When the reaction O-[C3H9Si]* + InCp → O-In* + [C3H9Si]C5H5 (InCp = (cyclopentadienyl)indium) at a full inhibitor layer of (dimethylamino)trimethylsilane (bound by SiMe3(NMe2) + H* → SiC3H9* + C2H7N; 2.8 per nm²), less one molecule per cell, on amorphous SiO2 with 4.1 OH per nm² (1.45 nm² cell) is calculated with HSE06-D3(BJ)//r²SCAN+rVV10 (remark: not checked against measurements; one patch of a glass that a learned potential made; the slab has a lower form), the transition-state energy relative to the separated reactants is 2.08 eV, the ΔE‡ (from the adsorbed state) is 2.74 eV, the reaction energy with the products still adsorbed, referenced to the separated reactants is 0.36 eV and the net reaction energy with reactants and products at infinite separation is 1.28 eV.

When the reaction [C2H3O2]* + Hf(OtBu)4 → OtBu* + [C2H3O2]Hf(OtBu)3* (Hf(OtBu)4 = tetrakis(tert-butoxo)hafnium) at a full inhibitor layer of acetic acid (bound by AcOH → C2H3O2* + ½ H2; 7.6 per nm²) on bare Ru(0001) (1.57 nm² cell) is calculated with optB88-vdW//r²SCAN+rVV10 (remark: not checked against measurements; a surface atom is drawn up, over an unknown barrier; from a constrained structure, not a true saddle; its electronic state is in doubt), the transition-state energy relative to the separated reactants is 5.76 eV and the ΔE‡ (from the adsorbed state) is 6.77 eV.